First-principles data

| compound | case | method | remark | result |
|---|---|---|---|---|
| model of the native oxide film on cobalt, wurtzite CoO(0001) with bridging OH at a surface density of 5.7 nm⁻² | reaction O-H* + HfCl4 → O-HfCl3* + HCl at a full inhibitor layer of 3-hexyne (bound by hexyne + H* → C6H11*; 2.8 per nm²), less one molecule per cell,, 1.40 nm² cell, gas at 10 Pa | transition-state theory on r2SCAN+rVV10 | not checked against measurements; from a constrained structure, not a true saddle; the products lie above the transition state; with estimated vibrations | log10 of the net rate per site in s⁻¹ at 150 °C, for this reaction in the absence of competing ones 0.0; log10 of the net rate per site in s⁻¹ at 250 °C, for this reaction in the absence of competing ones 2.5; log10 of the net rate per site in s⁻¹ at 350 °C, for this reaction in the absence of competing ones 3.9 |
| bare a-HfO2 | reaction Ru(dmbd)(CO)3 → Ru(dmbd)(CO)2* + CO (Ru(dmbd)(CO)3 = tricarbonyl(2,3-dimethylbutadiene)ruthenium), 1.19 nm² cell, gas at 10 Pa | transition-state theory on HSE06-D3(BJ)//r2SCAN+rVV10 | r2SCAN+rVV10 missed its lab check on sticking probabilities; a lower path may exist; one patch of a glass that a learned potential made | log10 of the net rate per site in s⁻¹ at 150 °C, for this reaction in the absence of competing ones -4.5; log10 of the net rate per site in s⁻¹ at 250 °C, for this reaction in the absence of competing ones -3.7; log10 of the net rate per site in s⁻¹ at 350 °C, for this reaction in the absence of competing ones -3.6; log10 of the net rate per site in s⁻¹ at 450 °C, for this reaction in the absence of competing ones -3.4 |
| bare W(110) slab | reaction Hf(NMe2)4 → C8H23HfN4* + H* (by C-H scission; Hf(NMe2)4 = tetrakis(dimethylamido)hafnium) at a full inhibitor layer of (tert-butyl)(dimethylamino)dimethylsilane (bound by SiMe2(tBu)(NMe2) → SiC8H20N* + ½ H2; 2.0 per nm²), less one molecule per cell,, 1.48 nm² cell, gas at 10 Pa | transition-state theory on optB88-vdW//r2SCAN+rVV10 | not checked against measurements; an unconfirmed saddle; with estimated vibrations | log10 of the net rate per site in s⁻¹ at 150 °C, for this reaction in the absence of competing ones 1.7; log10 of the net rate per site in s⁻¹ at 250 °C, for this reaction in the absence of competing ones 0.1; log10 of the net rate per site in s⁻¹ at 350 °C, for this reaction in the absence of competing ones -1.0 |
| Si(100)-(2×1), with one Cl on each dimer atom | reaction RuCp2 → Ru(C5H5)* + C5H5* (opening one of the surface's Si-Si bonds; RuCp2 = bis(cyclopentadienyl)ruthenium), 1.18 nm² cell, gas at 10 Pa | transition-state theory on r2SCAN+rVV10 | this method missed its lab check on sticking probabilities; the product can fall back, so it assumes a further step that takes 1 s; with estimated vibrations | log10 of the net rate per site in s⁻¹ at 150 °C, for this reaction in the absence of competing ones -49.6; log10 of the net rate per site in s⁻¹ at 250 °C, for this reaction in the absence of competing ones -42.7; log10 of the net rate per site in s⁻¹ at 350 °C, for this reaction in the absence of competing ones -37.9; log10 of the net rate per site in s⁻¹ at 450 °C, for this reaction in the absence of competing ones -34.5 |
| amorphous MoO3 with 4.1 OH per nm² (a model of molybdenum's native oxide), carrying the product of Mo(MeCp)(CO)2(NO) → Mo(MeCp)(CO)(NO)* + CO | reaction Mo(MeCp)(CO)(NO)* + H2 → MoH(MeCp)(CO)(NO)* + H* (with that H on an atom that held the fragment, with further changes of bonds), 1.46 nm² cell, gas at 10 Pa | transition-state theory on rev-vdW-DF2//r2SCAN+rVV10 | not checked against measurements; a spin crossing wasn't calculated; one patch of a glass that a learned potential made; other bonds change too; the precursor's own reaction is doubtful; the product can fall back, so it assumes a further step that takes 1 s | log10 of the net rate per site in s⁻¹ at 150 °C, for this reaction in the absence of competing ones -10.1; log10 of the net rate per site in s⁻¹ at 250 °C, for this reaction in the absence of competing ones -10.3; log10 of the net rate per site in s⁻¹ at 350 °C, for this reaction in the absence of competing ones -10.4; log10 of the net rate per site in s⁻¹ at 450 °C, for this reaction in the absence of competing ones -10.5 |
| bare Ru(0001) slab | reaction [C4H9S]* + Al(iBu)3 → iBu* + [C4H9S]Al(iBu)2 (Al(iBu)3 = triisobutylaluminium) at a full inhibitor layer of butanethiol (bound by BuSH → C4H9S* + ½ H2; 5.7 per nm²), 1.57 nm² cell, gas at 10 Pa | transition-state theory on r2SCAN+rVV10 | not checked against measurements; a surface atom is drawn up, over an unknown barrier; an inhibitor lifts off the surface, over an unknown barrier; from a constrained structure, not a true saddle; the final products' energy is unknown; with estimated vibrations | log10 of the net rate per site in s⁻¹ at 150 °C, for this reaction in the absence of competing ones -57.0; log10 of the net rate per site in s⁻¹ at 250 °C, for this reaction in the absence of competing ones -46.6; log10 of the net rate per site in s⁻¹ at 350 °C, for this reaction in the absence of competing ones -39.5 |
| bare Rh(111) slab | reaction Ru(EtCp)2 → C14H17Ru* + H* (by C-H scission; Ru(EtCp)2 = bis(ethylcyclopentadienyl)ruthenium) at a full inhibitor layer of aniline (bound by aniline → C6H6N* + ½ H2; 3.0 per nm²), 0.99 nm² cell, gas at 10 Pa | transition-state theory on r2SCAN+rVV10 | not checked against measurements; assumes that the H is carried off; crowded by its periodic images; r2SCAN+rVV10's magnetism here may be an artefact; with estimated vibrations | log10 of the net rate per site in s⁻¹ at 150 °C, for this reaction in the absence of competing ones -8.9; log10 of the net rate per site in s⁻¹ at 250 °C, for this reaction in the absence of competing ones -7.4; log10 of the net rate per site in s⁻¹ at 350 °C, for this reaction in the absence of competing ones -6.4 |
| molybdenum (110) surface with an ordered (2×1) oxygen adlayer in three-fold hollows at half-monolayer coverage | reaction Ru(EtCp)2 → C14H17Ru* + H* (by C-H scission, with the H going to the surface's O; Ru(EtCp)2 = bis(ethylcyclopentadienyl)ruthenium), 1.12 nm² cell, gas at 10 Pa | transition-state theory on r2SCAN+rVV10 | this method missed its lab check on sticking probabilities; crowded by its periodic images; the product can fall back, so it assumes a further step that takes 1 s; with estimated vibrations | log10 of the net rate per site in s⁻¹ at 150 °C, for this reaction in the absence of competing ones -2.7; log10 of the net rate per site in s⁻¹ at 250 °C, for this reaction in the absence of competing ones -4.8; log10 of the net rate per site in s⁻¹ at 350 °C, for this reaction in the absence of competing ones -6.3; log10 of the net rate per site in s⁻¹ at 450 °C, for this reaction in the absence of competing ones -7.4 |
| bare Co(0001) slab | reaction C6H9* + H2O → hexyne + OH* at a full inhibitor layer of 3-hexyne (bound by hexyne → C6H9* + ½ H2; 3.4 per nm²), 1.47 nm² cell, gas at 10 Pa | transition-state theory on r2SCAN+rVV10 | this method missed its lab check on layers' densities and losses; a higher saddle may lie on the way; the loss may only thin the layer | log10 of the net rate per site in s⁻¹ at 150 °C, for this reaction in the absence of competing ones -5.6; log10 of the net rate per site in s⁻¹ at 250 °C, for this reaction in the absence of competing ones -4.3; log10 of the net rate per site in s⁻¹ at 350 °C, for this reaction in the absence of competing ones -3.4; log10 of the net rate per site in s⁻¹ at 450 °C, for this reaction in the absence of competing ones -2.8 |
| TiN(111) ending in a complete oxygen layer at the would-be nitrogen sites, with every third O atom bonded to H | reaction O-H* + Ru(PhEt)(Et-chd) → O-Ru(PhEt)(Et-chd·H)* (Ru(PhEt)(Et-chd) = (1-ethyl-1,4-cyclohexadiene)(ethylbenzene)ruthenium), 0.93 nm² cell, gas at 10 Pa | transition-state theory on rev-vdW-DF2//r2SCAN+rVV10 | this method missed its lab check on sticking probabilities; a higher saddle may lie on the way; crowded by its periodic images; the product can fall back, so it assumes a further step that takes 1 s; with estimated vibrations | log10 of the net rate per site in s⁻¹ at 150 °C, for this reaction in the absence of competing ones -15.0; log10 of the net rate per site in s⁻¹ at 250 °C, for this reaction in the absence of competing ones -15.4; log10 of the net rate per site in s⁻¹ at 350 °C, for this reaction in the absence of competing ones -15.7; log10 of the net rate per site in s⁻¹ at 450 °C, for this reaction in the absence of competing ones -15.9 |
| amorphous Si3N4 with 4.3 NH2 and 4.3 NH per nm², carrying the product of Ru(PhEt)(Et-chd) → Ru(PhEt)* + Et-chd | reaction Ru(PhEt)* + H2 → Ru(PhEt)(H2) (which leaves the surface, with the co-reactant's H-H bond parted), 1.16 nm² cell, gas at 10 Pa | transition-state theory on ωB97M-V//r2SCAN+rVV10 | not checked against measurements; a higher saddle may lie on the way; a lower path may exist; a spin crossing wasn't calculated; a structure isn't fully relaxed; an upper limit; includes a rearrangement of the surface; its edge-sharing tetrahedra may be unusually reactive; its electronic state is in doubt; one patch of a glass that a learned potential made; the final products' energy is unknown; the precursor's own reaction is doubtful; the reference surface relaxed to a lower form; the slab has a lower form; the surface rearranged as it relaxed | log10 of the net rate per site in s⁻¹ at 150 °C, for this reaction in the absence of competing ones -2.7; log10 of the net rate per site in s⁻¹ at 250 °C, for this reaction in the absence of competing ones -1.6; log10 of the net rate per site in s⁻¹ at 350 °C, for this reaction in the absence of competing ones -0.8; log10 of the net rate per site in s⁻¹ at 450 °C, for this reaction in the absence of competing ones -0.2 |
| bare Cu(111) slab | reaction Ru(EtCp)2 → C14H17Ru* + H* (by C-H scission; Ru(EtCp)2 = bis(ethylcyclopentadienyl)ruthenium) at a full inhibitor layer of 1,2-ethanedithiol (bound by ethanedithiol → C2H5S2* + ½ H2; 6.1 per nm²), less one molecule per cell,, 1.48 nm² cell, gas at 10 Pa | transition-state theory on rev-vdW-DF2//r2SCAN+rVV10 | not checked against measurements; assumes that the H is carried off; the inhibitors move aside, over an unknown barrier; the reference layer relaxed to a lower form; with estimated vibrations | log10 of the net rate per site in s⁻¹ at 150 °C, for this reaction in the absence of competing ones -12.6; log10 of the net rate per site in s⁻¹ at 250 °C, for this reaction in the absence of competing ones -10.3; log10 of the net rate per site in s⁻¹ at 350 °C, for this reaction in the absence of competing ones -8.7 |
| methylated amorphous SiO2 (a model of SiOCH), with 2.8 Si-CH3 and 1.4 OH per nm², carrying the product of Mo(CO)6 → Mo(CO)5* + CO | reaction Mo(CO)5* + H2 → Mo(CO)5(H2) (which leaves the surface), 1.45 nm² cell, gas at 10 Pa | transition-state theory on optB88-vdW//r2SCAN+rVV10 | not checked against measurements; one patch of a glass that a learned potential made; the slab may have a lower form | log10 of the net rate per site in s⁻¹ at 150 °C, for this reaction in the absence of competing ones -0.8; log10 of the net rate per site in s⁻¹ at 250 °C, for this reaction in the absence of competing ones 0.1; log10 of the net rate per site in s⁻¹ at 350 °C, for this reaction in the absence of competing ones 0.8; log10 of the net rate per site in s⁻¹ at 450 °C, for this reaction in the absence of competing ones 1.3 |
| bare C54-TiSi2(001) | reaction [C2H5O]* + MoCl5 → Cl* + [C2H5O]MoCl4* at a full inhibitor layer of ethanol (bound by EtOH → C2H5O* + H*; 5.1 per nm²), less one molecule per cell,, 1.57 nm² cell, gas at 10 Pa | transition-state theory on optB88-vdW//r2SCAN+rVV10 | not checked against measurements; from a constrained structure, not a true saddle; the product can fall back, so it assumes a further step that takes 1 s; the slab has a lower form; with estimated vibrations | log10 of the net rate per site in s⁻¹ at 250 °C, for this reaction in the absence of competing ones -6.5; log10 of the net rate per site in s⁻¹ at 400 °C, for this reaction in the absence of competing ones -4.7; log10 of the net rate per site in s⁻¹ at 550 °C, for this reaction in the absence of competing ones -4.6 |
| Cu2O(100) with 5.6 bridging OH per nm² (a model of copper's native oxide), carrying the product of O-H* + CoCp2 → O-Co(C5H5)* + CpH | reaction Co(C5H5)* + H2 → CoH* + CpH, 1.43 nm² cell, gas at 10 Pa | transition-state theory on rev-vdW-DF2//r2SCAN+rVV10 | not checked against measurements; a bond of the adsorbed molecule is much longer than in the gas; a spin crossing wasn't calculated; its electronic state is in doubt; the precursor's own reaction is doubtful | log10 of the net rate per site in s⁻¹ at 150 °C, for this reaction in the absence of competing ones -9.3; log10 of the net rate per site in s⁻¹ at 250 °C, for this reaction in the absence of competing ones -8.6; log10 of the net rate per site in s⁻¹ at 350 °C, for this reaction in the absence of competing ones -6.2; log10 of the net rate per site in s⁻¹ at 450 °C, for this reaction in the absence of competing ones -4.5 |
| La2O3(0001) (hexagonal, hydroxylated, 10.0 OH/nm²) | reaction [C6H6N]* + Ru(EtCp)2 → EtCp* + [C6H6N]Ru(EtCp) (Ru(EtCp)2 = bis(ethylcyclopentadienyl)ruthenium) at a full inhibitor layer of aniline (bound by aniline + OH* → C6H6N* + H2O; 3.3 per nm²), less one molecule per cell,, 1.20 nm² cell, gas at 10 Pa | transition-state theory on r2SCAN+rVV10 | not checked against measurements; from a constrained structure, not a true saddle; the constraint may raise the top; the slab has a lower form; the surface has many forms, and lower ones may exist; the true top may be higher; with estimated vibrations | log10 of the net rate per site in s⁻¹ at 150 °C, for this reaction in the absence of competing ones -41.6; log10 of the net rate per site in s⁻¹ at 250 °C, for this reaction in the absence of competing ones -33.9; log10 of the net rate per site in s⁻¹ at 350 °C, for this reaction in the absence of competing ones -28.7 |
| amorphous Al2O3 with 7.2 F per nm² | reaction F* + Hf(MeCp)2Me(OMe) → OMe* + Hf(MeCp)2MeF (Hf(MeCp)2Me(OMe) = methoxo(methyl)bis(methylcyclopentadienyl)hafnium), 2.22 nm² cell, gas at 10 Pa | transition-state theory on rev-vdW-DF2//r2SCAN+rVV10 | this method missed its lab check on sticking probabilities; a higher saddle may lie on the way; one patch of a glass that a learned potential made; the slab has a lower form | log10 of the net rate per site in s⁻¹ at 150 °C, for this reaction in the absence of competing ones -2.1; log10 of the net rate per site in s⁻¹ at 250 °C, for this reaction in the absence of competing ones 0.6; log10 of the net rate per site in s⁻¹ at 350 °C, for this reaction in the absence of competing ones 0.7; log10 of the net rate per site in s⁻¹ at 450 °C, for this reaction in the absence of competing ones 0.0 |
| Si-OH/Ge-H-terminated Si0.5Ge0.5(100), every dimer having OH on its Si and H on its Ge, on alternate sides of the row | reaction O-H* + Ru(tmm)(CO)3 → O-Ru(CO)3(tmm·H)* (Ru(tmm)(CO)3 = tricarbonyl(trimethylenemethane)ruthenium) at a full inhibitor layer of (dimethylamino)trimethylsilane (bound by SiMe3(NMe2) + H* → SiC3H9* + C2H7N; 3.3 per nm²), less one molecule per cell,, 1.22 nm² cell, gas at 10 Pa | transition-state theory on HSE06-D3(BJ)//r2SCAN+rVV10 | not checked against measurements; one random arrangement of the alloy; the product can fall back, so it assumes a further step that takes 1 s; with estimated vibrations | log10 of the net rate per site in s⁻¹ at 150 °C, for this reaction in the absence of competing ones -15.0; log10 of the net rate per site in s⁻¹ at 250 °C, for this reaction in the absence of competing ones -14.9; log10 of the net rate per site in s⁻¹ at 350 °C, for this reaction in the absence of competing ones -14.8 |
| H-terminated Ge(100)-(2×1), one H per surface dimer atom | reaction Si2H6 → SiH3* + SiH3*, 1.28 nm² cell, gas at 10 Pa | transition-state theory on rev-vdW-DF2//r2SCAN+rVV10 | this method missed its lab check on sticking probabilities; a lower path may exist; the product can fall back, so it assumes a further step that takes 1 s; with estimated vibrations | log10 of the net rate per site in s⁻¹ at 150 °C, for this reaction in the absence of competing ones -24.5; log10 of the net rate per site in s⁻¹ at 250 °C, for this reaction in the absence of competing ones -22.0; log10 of the net rate per site in s⁻¹ at 350 °C, for this reaction in the absence of competing ones -20.3; log10 of the net rate per site in s⁻¹ at 450 °C, for this reaction in the absence of competing ones -19.0 |
| bare cubic TaN(100), distorted | reaction [C4H12NSi]* + Ta(NMe2)5 → NMe2* + [C4H12NSi]Ta(NMe2)4* (Ta(NMe2)5 = pentakis(dimethylamido)tantalum) at a full inhibitor layer of bis(dimethylamino)dimethylsilane (bound by SiMe2(NMe2)2 → SiC4H12N* + C2H6N*; 1.3 per nm²), 1.54 nm² cell, gas at 10 Pa | transition-state theory on optB88-vdW//r2SCAN+rVV10 | not checked against measurements; from a constrained structure, not a true saddle; its electronic state is in doubt; the final products' energy is unknown; the ideal slab's distortion is peculiar to this cell; with estimated vibrations | log10 of the net rate per site in s⁻¹ at 150 °C, for this reaction in the absence of competing ones -63.6; log10 of the net rate per site in s⁻¹ at 250 °C, for this reaction in the absence of competing ones -52.5; log10 of the net rate per site in s⁻¹ at 350 °C, for this reaction in the absence of competing ones -45.0 |
| bare Pnma-NiSi(010) (b < a, c) | reaction RuCp2 → Ru(C5H5)* + C5H5* (RuCp2 = bis(cyclopentadienyl)ruthenium), 1.13 nm² cell, gas at 10 Pa | transition-state theory on optB88-vdW//r2SCAN+rVV10 | r2SCAN+rVV10 missed its lab check on sticking probabilities; a higher saddle may lie on the way; a structure isn't fully relaxed; crowded by its periodic images; the adsorbed molecule has a nearly broken bond; the path was followed in a higher electronic state; the slab has a lower form | log10 of the net rate per site in s⁻¹ at 150 °C, for this reaction in the absence of competing ones -3.5; log10 of the net rate per site in s⁻¹ at 250 °C, for this reaction in the absence of competing ones -0.5; log10 of the net rate per site in s⁻¹ at 350 °C, for this reaction in the absence of competing ones 1.6; log10 of the net rate per site in s⁻¹ at 450 °C, for this reaction in the absence of competing ones 2.8 |
| hydroxylated monoclinic ZrO2(-111), with 4.5 bridging OH per nm² | reaction MoCl5 → MoCl4* + Cl* at a full inhibitor layer of ethanol (bound by EtOH + OH* → C2H5O* + H2O; 4.5 per nm²), 1.33 nm² cell, gas at 10 Pa | transition-state theory on optB88-vdW//r2SCAN+rVV10 | not checked against measurements; from a constrained structure, not a true saddle; in the adsorbed product the ligand only bridges to the surface; no saddle was found; the product can fall back, so it assumes a further step that takes 1 s; with estimated vibrations | log10 of the net rate per site in s⁻¹ at 250 °C, for this reaction in the absence of competing ones -4.5; log10 of the net rate per site in s⁻¹ at 400 °C, for this reaction in the absence of competing ones -6.6; log10 of the net rate per site in s⁻¹ at 550 °C, for this reaction in the absence of competing ones -7.9 |
| amorphous WO3 with 4.1 OH per nm² (a model of tungsten's native oxide) | reaction MoCl5 → MoCl4* + Cl* at a full inhibitor layer of acetic acid (bound by AcOH + OH* → C2H3O2* + H2O; 3.4 per nm²), 1.46 nm² cell, gas at 10 Pa | transition-state theory on r2SCAN+rVV10 | not checked against measurements; one patch of a glass that a learned potential made; the product can fall back, so it assumes a further step that takes 1 s; with estimated vibrations | log10 of the net rate per site in s⁻¹ at 250 °C, for this reaction in the absence of competing ones -0.9; log10 of the net rate per site in s⁻¹ at 400 °C, for this reaction in the absence of competing ones -3.7; log10 of the net rate per site in s⁻¹ at 550 °C, for this reaction in the absence of competing ones -5.5 |